Simulation summary

[HSE06-D3//r²SCAN+rVV10] CO on alpha-cristobalite SiO₂(101) bearing 4.9 surface F per nm², coverage 0.61 per nm², intact (remark: not checked against measurements): ΔE_ads (negative means binding) = -0.17 eV
[ωB97M-V//r²SCAN+rVV10] ZrCp(NMe2)3 adsorbed on bare monoclinic HfO2(-111), coverage 0.76 per nm², intact (remark: not checked against measurements): ΔE_ads (negative means binding) = -3.52 eV
[rev-vdW-DF2//r²SCAN+rVV10] amorphous Al₂O₃ bearing 7.2 OH per nm², with adsorbed CH₄, coverage 0.90 per nm², intact (remark: not checked against measurements; one small patch, and a learned potential made the glass; the surface is metastable, as it has a lower form): ΔE_ads (negative means binding) = -0.19 eV
[r²SCAN+rVV10] COS adsorbed on the clean anatase TiO₂(101) surface, coverage 0.86 per nm², intact (remark: not checked against measurements): ΔE_ads (negative means binding) = -0.50 eV
[vdW-DF2] HI on NH-covered TiN(111) (θ = 1 ML NH, next-layer N sites), coverage 1.08 per nm², intact (remark: not checked against measurements; an idealized termination; at best metastable, as a reacted form is lower in r2SCAN+rVV10): ΔE_ads (negative means binding) = -0.25 eV
[RPBE-D3//r²SCAN+rVV10] WCl5 adsorbed on bare Si(100), with buckled dimers (p(2×2)), coverage 0.85 per nm², intact (remark: the same calculation in r2SCAN+rVV10 missed its lab check; at best metastable, as a reacted form is lower in r2SCAN+rVV10): ΔE_ads (negative means binding) = -2.38 eV
[r²SCAN+rVV10] ClF3 adsorbed on β-Si3N4(0001) with 6.0 NH2 and 6.0 NH per nm², coverage 0.67 per nm², intact (remark: not checked against measurements; at best metastable, as a reacted form is lower in r2SCAN+rVV10): ΔE_ads (negative means binding) = -1.34 eV
[rev-vdW-DF2] CH₃C(CH₂)OH on the (101̄5) surface of ruthenium (remark: this method missed its lab check): binding energy to the surface (negative if bound) = -1.94 eV, reaction energy to form it from the gases CH₄, H₂O and H₂ = 1.40 eV